{"compound": "LaAuAl", "space_group": "No. 44", "method": "r²SCAN", "N(EF) [per eV per atom]": 0.52}
{"compound": "C20H18O2", "space_group": "No. 2", "method": "r2SCAN+rVV10 shifted to the HSE06 gap", "energy at which direct absorption first reaches 1 per micrometre [eV]": 4.72, "calculated E_onset − Eg [eV]": 0.02, "energy at which direct absorption first reaches 10 per micrometre [eV]": 5.35, "coefficient of direct absorption for 589 nm light [per μm]": 0.00, "ideal solar cell efficiency for a 0.5 μm thick absorber with direct absorption only [%]": 0.0}
{"compound": "Y2CuAg", "space_group": "No. 123", "method": "r²SCAN", "Y 4d orbital occupancy per atom": 2.2, "centre of gravity of the occupied Y 4d states with respect to the Fermi energy [eV]": -1.87, "Cu 3d orbital occupancy per atom": 9.7, "centre of gravity of the occupied Cu 3d states with respect to the Fermi energy [eV]": -3.09, "Ag 4d orbital occupancy per atom": 9.7, "centre of gravity of the occupied Ag 4d states with respect to the Fermi energy [eV]": -5.28}
{"compound": "V2RhPd6", "space_group": "No. 12", "method": "r²SCAN", "magnetic moment [μB per atom]": 0.00}